Calculated properties

Compound & Case & Functional & Remark & Reaction threshold energy from thermochemistry at 0 K [eV] \\
\hline
the gas-phase dissociative electron attachment e⁻ + SnBrI3 → SnBrI2 + I⁻ & - & ωB97M-V//ωB97X-D3(BJ) & not checked against measurements & -0.70 \\
the gas-phase dissociative electron attachment e⁻ + BCl2(OSiH3) → BCl(OSiH3)⁻ (rearranged) + Cl & - & B2GP-PLYP-D3(BJ)//ωB97X-D3(BJ) & not checked against measurements & 2.55 \\
gas-phase dissociative electron attachment e⁻ + Si(CH2tBu)F3 → Si(CH2tBu)F2 + F⁻ & - & B2GP-PLYP-D3(BJ)//ωB97X-D3(BJ) & not checked against measurements & 3.60 \\
gas-phase dissociative electron attachment e⁻ + Et2O → CH3CH2OCH2CH2 + H⁻ & parent molecule: diethyl ether & B2GP-PLYP-D3(BJ)//ωB97X-D3(BJ) & not checked against measurements & 3.73 \\
gas-phase dissociative ionization e⁻ + ZnMe(NEtMe) → ZnMe⁺ + NEtMe + 2 e⁻ & - & ωB97M-V//ωB97X-D3(BJ) & not checked against measurements & 10.24 \\
gas-phase dissociative ionization e⁻ + VO(OiPr) → VO + OiPr⁺ (rearranged) + 2 e⁻ & - & B2GP-PLYP-D3(BJ)//ωB97X-D3(BJ) & not checked against measurements & 9.67 \\
dissociative electron ionisation of an isolated CF2 molecule into CF⁺, atomic fluorine and 2 outgoing electrons & - & r2SCAN-D4//ωB97X-D3(BJ) & - & 14.73 \\
gas-phase dissociative ionization e⁻ + PCl2(OiPr) → PCl2⁺ + OiPr + 2 e⁻ & - & B2GP-PLYP-D3(BJ)//ωB97X-D3(BJ) & not checked against measurements & 12.44 \\
gas-phase dissociative electron attachment e⁻ + In(NMe3) → In⁻ + NMe3 & - & PBE0-D3(BJ)//ωB97X-D3(BJ) & not checked against measurements; an atom's spin-orbit lowering may be too small & 0.04 \\
gas-phase DEA channel RuH2(PF3)3 + e⁻ → RuH2(PF3)2 + PF3⁻ & - & r2SCAN-D4//ωB97X-D3(BJ) & not checked against measurements & 2.11 \\
gas-phase ion-pair formation e⁻ + AgMe → Ag⁺ + CH3⁻ + e⁻ & - & B2GP-PLYP-D3(BJ)//ωB97X-D3(BJ) & not checked against measurements & 9.39 \\
the gas-phase dissociative electron attachment e⁻ + LuF → Lu + F⁻ & - & PBE0-D3(BJ)//ωB97X-D3(BJ) & not checked against measurements; includes a large, rough spin-orbit shift; an atom's spin-orbit lowering may be too small & 3.94 \\